We ran r²SCAN+rVV10 on La3NSe3 in P21/c and found that its electron occupation of the 5d subshell per lanthanum atom is 1.7, its normalized first moment of the occupied La 5d projected density of states about the VBM is -2.60 eV, its electron occupation of the 4f subshell per lanthanum atom is 0.2, its normalized first moment of the occupied La 4f projected density of states about the VBM is -1.17 eV, its electron occupation of the 2p subshell per nitrogen atom is 3.8 and its normalized first moment of the occupied N 2p projected density of states about the VBM is -1.22 eV.